DFT results

the reaction CH3CHC(O)CHC* + O* → CH3CC(O)CHC* + OH* on Ru(0001)
functional: harmonic transition-state theory on r²SCAN+rVV10//rev-vdW-DF2
remark: the same calculation in rev-vdW-DF2 missed its lab check on barriers
log10 of the forward reaction rate per site in s⁻¹ at unit coverages and 200 °C: -5.4
log10 of the forward reaction rate per site in s⁻¹ at unit coverages and 300 °C: -2.1
log10 of the forward reaction rate per site in s⁻¹ at unit coverages and 400 °C: 0.2
log10 of the backward rate constant in site⁻¹ s⁻¹ at 300 °C and unit coverages: 5.5

the reaction TaI4* → TaI3* + I* on Al-terminated Al3Ta(110)
functional: harmonic transition-state theory on RPBE//rev-vdW-DF2
log10 of the rate constant of the forward reaction in s⁻¹ at 200 °C: 11.4
log10 of the rate constant of the forward reaction in s⁻¹ at 300 °C: 11.6
log10 of the rate constant of the forward reaction in s⁻¹ at 400 °C: 11.7
log10 of the backward rate constant in site⁻¹ s⁻¹ at 300 °C and unit coverages: 5.8

Ti(NH)F* dissociation to Ti(NH)* + F* on the TiN(100) surface exposing both N and Ti
functional: harmonic transition-state theory on r²SCAN+rVV10//rev-vdW-DF2
remark: the same calculation in rev-vdW-DF2 missed its lab check on barriers
log10 of the rate constant of the forward reaction in s⁻¹ at 200 °C: -10.2
log10 of the rate constant of the forward reaction in s⁻¹ at 300 °C: -6.1
log10 of the rate constant of the forward reaction in s⁻¹ at 400 °C: -3.3
log10 of the backward rate constant in site⁻¹ s⁻¹ at 300 °C and unit coverages: 6.3

Al(CH3)2* → Al(CH3)* + CH3* on Rh(111)
functional: harmonic transition-state theory on rev-vdW-DF2
remark: this method missed its lab check on barriers; no saddle was found on the path
log10 of the rate constant of the forward reaction in s⁻¹ at 200 °C: 12.9
log10 of the rate constant of the forward reaction in s⁻¹ at 300 °C: 13.0
log10 of the rate constant of the forward reaction in s⁻¹ at 400 °C: 13.0
log10 of the backward rate constant in site⁻¹ s⁻¹ at 300 °C and unit coverages: 10.8